Within r2SCAN+SOC, Fe6ZrYB4 (Pmmm, orthorhombic) is found to have an orbital moments (spins along a, Zr) of -0.012 μB, an orbital moments (spins along b, Y) of -0.014 μB and an orbital moments (spins along b, Zr) of -0.023 μB. SrTaO2N (Cc) was studied in DFT-r2SCAN, where its widest phonon gap equals 40 cm-1.